Computed values

[r2SCAN on r2SCAN+rVV10 geometries] bare W(110), surface W atom (bonded to 10 W, and to O and C of the adsorbate; 0.1 Å above the adsorbate-free surface's top heavy atom) beside intact adsorbed CO, coverage 0.88 per nm²: ground-state partial charge on W from Bader analysis = 0.34 e, QTAIM charge of W in the presence of the core hole, including the hole's charge = -0.22 e